amorphous oxide of In and Ga in the atomic ratio 1:5, H atom (of a hydroxyl; nearest O at 1.018 and 1.58 Å; its O has Ga at 1.89 Å (which has 4 O), Ga at 1.90 Å (4 O)) at interstitial H (charge +1; as a hydroxyl; nearest metals Ga at 2.3 Å, Ga at 2.5 Å, Ga at 2.6 Å, Ga at 3.0 Å and Ga at 3.2 Å) by HSE06 on r²SCAN geometries (remark: such values missed their lab check, which had only other elements; a learned potential made the glass) → quadrupole coupling C_Q of ²H 0.156 MHz, field-gradient asymmetry η 0.17
amorphous In-Ga oxide (In:Ga = 3:1), H atom (of a hydroxyl; nearest O at 0.979 and 2.14 Å; its O has In at 2.19 Å (which has 6 O), In at 2.24 Å (6 O), In at 2.48 Å (6 O)) at interstitial H (charge +1; as a hydroxyl; nearest metals In at 2.5 Å, In at 2.7 Å, In at 2.9 Å, In at 3.0 Å and In at 3.1 Å) by r2SCAN meta-GGA (remark: such values missed their lab check, which had only other elements; a learned potential made the glass) → quadrupole coupling C_Q of ²H 0.258 MHz, field-gradient asymmetry η 0.04
amorphous oxide of In and Ga in the atomic ratio 2:1, H atom (of a hydroxyl; nearest O at 0.968 and 2.08 Å; its O has In at 2.15 Å (which has 5 O), In at 2.38 Å (4 O)) at interstitial H (charge -1; as a hydroxyl; nearest metals In at 2.8 Å, In at 2.8 Å, In at 3.0 Å, In at 3.0 Å and In at 3.2 Å) by LAK on r²SCAN geometries (remark: such values missed their lab check, which had only other elements; a learned potential made the glass; metals trap two of the electrons, and in HSE06 such forms are almost never as stable as charge +1; includes a lasting rearrangement of the glass) → quadrupole coupling C_Q of ²H 0.293 MHz, field-gradient asymmetry η 0.07
amorphous oxide of Ga and Zn in the atomic ratio 1:5, H atom (neighbours Zn at 1.70 Å (which has 3 O), Zn at 1.71 Å (3 O); nearest O at 2.88 and 2.88 Å) at an O vacancy holding two H (charge 0; as two H on metals; the missing O was bonded to 1 Ga and 3 Zn; nearest metals Ga at 1.8 Å, Zn at 2.0 Å, Zn at 2.7 Å, Zn at 2.8 Å and Zn at 3.1 Å) by LAK on r²SCAN geometries (remark: such values missed their lab check, which had only other elements; a learned potential made the glass) → quadrupole coupling C_Q of ²H 0.053 MHz, field-gradient asymmetry η 0.50